DFT results

heavily As-doped Si3Ge (P-4m2) with 0.521% substitution on the Si sublattice (1.9×10²⁰ cm⁻³), ordered-alloy crystal, periodically repeated neutral dopant, C2v site next to 2 Si and 2 Ge, fixed undoped r2SCAN cell, no spin–orbit coupling by LAK on r²SCAN geometries (remark: the same calculation in HSE06 missed its lab check; another form is close in energy, and other methods may prefer it; the sampled k-points may miss some valleys) → Fermi level position above the VBM 1.113 eV, electron effective mass from the plasma frequency 0.458 m₀, unscreened plasma energy ħω_p 0.753 eV